When LaMg2Pd2 (space group I4/mmm) is calculated with DFT (r2SCAN), the density is 6.187 g/cm³, the mean distance to the nearest neighbour is 2.817 Å, the lattice constant a is 4.166 Å, the lattice constant c is 12.38 Å and the mean distance from the Pd site to its 5 nearest neighbours is 2.713 Å.